First-principles data

With r2SCAN, we obtain for Mn5Co (space group Cmmm) a Bader volume averaged over Mn sites of 13.4 Å³ and a Bader volume averaged over Co sites of 14.6 Å³.
Calculations on Ta2VSe2S4 (space group Cm, No. 8) with r²SCAN+rVV10 yield a Bader volume averaged over Ta sites of 12.7 Å³, a Bader volume averaged over V sites of 9.9 Å³, a Bader volume averaged over Se sites of 25.9 Å³ and a Bader volume averaged over S sites of 23.7 Å³.